a shorted capacitor of wurtzite Al0.86B0.14N (0001) between Pt(111) electrodes, 8 cation planes thick, ordered alloy with zigzag chains of the rarer cation, fcc Pt strained to fit the film, abrupt single-domain model | r2SCAN+rVV10 (remark: not checked against measurements; an electrode reconstructed) | normal component of the zero-field polarization for the geometry of the film's central layers, measured from the centrosymmetric layered hexagonal structure 138.1 μC/cm2 | electric displacement field at the center of the film 138.0 μC/cm2 | relative change in out-of-plane lattice spacing from bulk to film center at the same in-plane lattice 0.0 %
a shorted capacitor of polar (Pca21) Hf0.5Zr0.5O2 (001) between Si-ended CoSi2(001) electrodes, 8 cation planes thick, ordered alloy, fluorite-type CoSi2 strained to fit the film, abrupt single-domain model, polarization counted from cubic fluorite, with 1/2 O removed and 1/2 F added for each outermost cation at its top interface, polarized toward the top interface | r2SCAN+rVV10 (remark: not checked against measurements; the electrode is strained by up to 5.1%) | polarisation perpendicular to the film for its central atomic structure at E = 0, relative to Fm-3m fluorite 57.5 μC/cm2 | electric displacement field at the center of the film 58.2 μC/cm2 | relative change in out-of-plane lattice spacing from bulk to film center at the same in-plane lattice -0.2 %